rMS-RPBEl predicts that Cu2GeSTeSe in P1, #1 (remark: doubtful: it includes the strain energy of another functional's geometry) has an enthalpy of mixing ΔH_mix from the Imm2 end members Cu2GeSSe2 and Cu2GeSTe2 of 8.688 meV per atom.